First-principles data

DFT-r2SCAN gives Co₄PtTi₅ (P4/mmm, #123) a density of states at the Fermi level with spin-orbit coupling of 0.80 per eV per atom and a cohesive energy with SOC of 5.19 eV atom⁻¹.